Calculated properties

hexagonal TlNb₆S₈ [P-6] / r²SCAN / density 6.11 g/cm³ / energy above competing phases -26 meV/atom / cohesive energy 5.53 eV/atom / states at Fermi level 0.20 per eV per atom
MnTcCl6 [R3] / r2SCAN+rVV10 / density 3.20 g/cm³ / energy above competing phases -33 meV/atom / cohesive energy 3.56 eV/atom
tetragonal LiNbVF₆ [P4₂nm] / r2SCAN+rVV10 / density 4.28 g/cm³ / energy above competing phases 99 meV/atom / cohesive energy 5.14 eV/atom
rhombohedral CsBi₂F₇ [R-3m] / r²SCAN / density 6.14 g/cm³ / energy above competing phases 59 meV/atom / cohesive energy 3.80 eV/atom
Rb3AsTe3 [P-1] / r2SCAN+rVV10 / density 4.17 g/cm³ / energy above competing phases 41 meV/atom / cohesive energy 2.72 eV/atom
orthorhombic BaSiS₃ [P2₁2₁2₁] / r2SCAN+rVV10 / density 3.41 g/cm³ / energy above competing phases 16 meV/atom / cohesive energy 4.82 eV/atom
Rb2SnTeO6 [P-31c] / r2SCAN+rVV10 / density 5.21 g/cm³ / energy above competing phases -4 meV/atom / cohesive energy 4.16 eV/atom
FePdSb4 [P2/m] / r²SCAN / density 8.15 g/cm³ / energy above competing phases 35 meV/atom / cohesive energy 3.30 eV/atom / states at Fermi level 0.22 per eV per atom